Computed values

Ra2MnAs2 (#72) | r2SCAN+rVV10 | nearest neighbours (Mn–As) 2.61 Å | nearest neighbours (Ra–Mn) 3.42 Å
NbRuRhGe (#119) | DFT (r2SCAN) | computed band gap 0.00 eV
Mg6AgIn (#187) | DFT (r2SCAN) | resistivity times mean free path along worst axis 15.5 ×10⁻¹⁶ Ω m²
Sr2Ir2InSi (#99) | DFT (r2SCAN) | electrons per atom (filled shells, Ir 5d) 8.2 | band centre from the Fermi level (filled shells, Ir 5d) -2.94 eV | electrons per atom (filled shells, In 5s) 1.4 | band centre from the Fermi level (filled shells, In 5s) -6.05 eV | electrons per atom (filled shells, In 5p) 2.7 | band centre from the Fermi level (filled shells, In 5p) -2.49 eV
CaSb2O4 (C2/m) | r2SCAN+rVV10 shifted to the HSE06 gap | onset of direct absorption at 1 per μm 4.02 eV | computed onset above band gap 0.35 eV | onset of direct absorption at 10 per μm 4.27 eV | direct absorption at 589 nm 0.00 per μm | efficiency of an ideal solar cell 0.5 μm thick by direct absorption 0.0 %
Zr2GeSiSe2 (P-4m2) | DFT (r2SCAN) | interband ε2 (3 eV) 14 | interband ε2 (5 eV) 14
Ca2Si5N8 (P21) | hybrid DFT (HSE06) | computed band gap 4.55 eV; vs expt.: Ca2Si5N8 (monoclinic, Cc): optical gap 4.44 eV
C31H41ClCuN5O (#1) | r2SCAN+rVV10 shifted to the HSE06 gap | refractive index at long wavelengths 1.71 | electronic permittivity 2.91 | refractive index at 589 nm 1.75 | birefringence at long wavelengths 0.114 | birefringence at 589 nm 0.148 | Abbe number 18